PBEsol run on rutile-phase TiO2 containing 4 Al in place of Ti and 2 vacant O sites per 8 formula units, energetically preferred among sampled configurations, mechanically free (remark: not checked against measurements; the rutile cell is probably only metastable) finished: energy relative to 0.5 rutile TiO2 + 0.25 corundum Al2O3 = 377.1 meV per formula unit